Computed values

Calculations on ordered ReSTe0.5Se0.5 [Imm2] with rev-vdW-DF2 yield a volume per atom of 20.4 Å^3/atom.
Calculations on CuAu-type MgIn with r²SCAN yield a DOS near E_F (about ±0.2 eV) of 0.352 states/eV per atom and a ⟨v_F⟩ of 13.94 10⁵ m/s.
Calculations on LuCu2O4 [I41/a] with HISS yield a calculated E_g of 0.00 eV.
Calculations on Al6P2AsSb3 [P3m1] with PET-OMat-S (machine-learned potential) yield a Voigt–Reuss–Hill shear modulus of 32.38 GPa, a Hill Young's modulus E_H of 82.15 GPa, an elastic constant C11 of 104.3 GPa, an elastic constant C12 of 35.79 GPa, an elastic constant C13 of 32.95 GPa and an elastic constant C33 of 121.2 GPa.
Calculations on MgB2C2 [Pnnm] (under 15 GPa pressure) with WC yield a volume per atom of 8.2 Å^3/atom.
Calculations on InGa5P3Sb3 [P3m1] with PET-OMat-S (machine-learned potential) yield a lowest optical-branch frequency at the BZ center (negative for an imaginary mode) of 23.76 cm⁻¹.
In experiments on TiBr3 (R-3), the formation enthalpy is -553 kJ/mol (BiI3 type). With r2SCAN+D3(BJ), we obtain for α-titanium tribromide a formation energy from the elements of -1.64 eV/atom.
With r²SCAN, we obtain for NbPtCu [P-6m2] a DOS near E_F (about ±0.2 eV) of 0.656 states/eV per atom, a ⟨v_F⟩ of 5.162 10⁵ m/s, a direction-averaged Drude plasma frequency of 6.207 eV, an ω_p (basal plane) of 5.709 eV, a c-axis Drude plasma frequency of 7.100 eV and a bulk resistivity × MFP, directional mean of 7.786 10⁻¹⁶ Ω m².
Calculations on BaLa2SnO6 [R3] (-1.5% uniaxial strain along [0001]) with GGA-PBEsol yield an E(ε) − E(0) of 0.767 meV per atom and a uniaxial tensile stress (negative in compression) of -0.984 GPa.
Calculations on AgAl3As2Se2 [P-4m2] with GGA-PBEsol yield an elastic constant C13 of 53.93 GPa, an elastic constant C33 of 92.72 GPa, an elastic constant C44 of 29.12 GPa, a Voigt-Reuss-Hill Poisson ratio ν_VRH of 0.328, a speed of sound (longitudinal, polycrystalline) of 4.791 km/s and a speed of sound (shear waves, polycrystal) of 2.421 km/s.
Calculations on NbZnIn2 [P4/mmm] with MACE-MPA-0 (machine-learned potential) (remark: without LO-TO splitting) yield a highest Γ-point phonon frequency of 195 cm⁻¹.
With GGA-PBEsol, we obtain for TbZnSn2 [P4/nmm] a formation energy from the elements of -0.53 eV/atom.
Calculations on ordered Sc2Al0.5Ga0.5N [P-6m2] with PET-OMat-S (machine-learned potential) yield a formation energy from the elements of -1.19 eV/atom.
With GGA-PBEsol, we obtain for Cu2ZrSeS2 [Cm] a bulk modulus K of 59 GPa.
With PBEsol+U+D3(BJ)-ATM, we obtain for LuScCu2O2Se2 [P4mm] a m_e* of 1.50 m_0.
With TASK, we obtain for ordered Mg0.5Hg0.5S0.25Se0.25Te0.5 [Cmm2] a m_e* of 0.17 m_0.
Calculations on 2H-tantalum diselenide (+0.8% [1-100] uniaxial strain) with HSE06+D3(BJ) yield a lowest optical-branch frequency at the BZ center (negative for an imaginary mode) of 21.73 cm⁻¹.
With MACE-MPA-0 (machine-learned potential), we obtain for SrGeP [P4/nmm] (remark: doubtful: the cell is unstable against strain in DFT) an elastic constant C11 of 70.44 GPa, an elastic constant C12 of 32.02 GPa, an elastic constant C13 of 4.37 GPa, an elastic constant C33 of 99.02 GPa and an elastic constant C44 of -28.81 GPa.
With HSE, we obtain for RuRh3 [I4/mmm] a DOS near E_F (about ±0.2 eV) of 0.886 states/eV per atom and a ⟨v_F⟩ of 6.288 10⁵ m/s.
With HSE, we obtain for MgNiIn [I4mm] (on the lattice of MgPtIn) a DOS near E_F (about ±0.2 eV) of 0.346 states/eV per atom and a ⟨v_F⟩ of 8.433 10⁵ m/s.
Calculations on PbSi7C2Ge6 [Imm2] (under uniaxial strain of +1.6% in the [001] direction, other dimensions fixed) with GGA-PBEsol yield a lowest optical-branch frequency at the BZ center (negative for an imaginary mode) of 20.86 cm⁻¹.
Calculations on ordered GeS0.8Se0.2 [R-3m] with r²SCAN yield a lowest optical-branch frequency at the BZ center (negative for an imaginary mode) of -143.5 cm⁻¹.
Calculations on AgMg2GaTe4 [I-42m] with GGA-PBEsol (remark: doubtful) yield a static dielectric constant ε_0 of 10.2.
Calculations on VNO [P21/c] with PET-OMAD-S (machine-learned potential) (remark: without LO-TO splitting) yield a highest Γ-point phonon frequency of 772 cm⁻¹.
Calculations on Mo2Ru3Al [P4/mmm] with r²SCAN yield a DOS near E_F (about ±0.2 eV) of 0.864 states/eV per atom, a direction-averaged Drude plasma frequency of 6.566 eV, an ω_p (basal plane) of 7.379 eV, a c-axis Drude plasma frequency of 4.522 eV, a bulk resistivity × MFP, directional mean of 6.498 10⁻¹⁶ Ω m² and a resistivity–mean free path product in the basal plane of 5.120 10⁻¹⁶ Ω m².
With WC, we obtain for Li5AgH4At2 [C222] a calculated E_g of 1.54 eV.
With PET-MAD-S 1.6 (machine-learned potential), we obtain for CaMg3Au4 [P4/mmm] a bulk modulus K of 70 GPa.
With HSE, we obtain for MnCoPtAl [F-43m] a DOS near E_F (about ±0.2 eV) of 0.276 states/eV per atom, a spin polarisation in the vicinity of the Fermi level of -0.30 %, a Voigt–Reuss–Hill shear modulus of 79.98 GPa, a Hill Young's modulus E_H of 204.2 GPa, an elastic constant C11 of 215.5 GPa and an elastic constant C12 of 120.3 GPa.
With r²SCAN, we obtain for SrCuGe3 [I4mm] a formation energy from the elements of -0.34 eV/atom.
Experiment gives AlSCl (orthorhombic) a density of 1.87 g/cm³. With HSE06+D3, we obtain for AlSCl [P3m1] a unit-cell parameter a of 3.623 angstrom, a unit-cell parameter c of 6.323 angstrom, a ρ of 2.183 g/cm^3 and an avg. NN distance r_NN of 2.150 angstrom.
With GGA-PBEsol, we obtain for Ni3Au3Pd2 [C222] a formation energy referenced to the I4/mmm phases of Ni3Pd and Au3Pd of 88.48 meV per atom, a Voigt-Reuss-Hill Poisson ratio ν_VRH of 0.401, a speed of sound (longitudinal, polycrystalline) of 4.158 km/s, a speed of sound (shear waves, polycrystal) of 1.688 km/s and a Debye temperature (elastic) of 235.9 K.
With r²SCAN, we obtain for FeCu2In4 [I4/mmm] (remark: not the ground state) a DOS near E_F (about ±0.2 eV) of 0.315 states/eV per atom, a spin polarisation in the vicinity of the Fermi level of -11.82 % and a largest local magnetic moment (spin contribution) of 2.266 μ_B.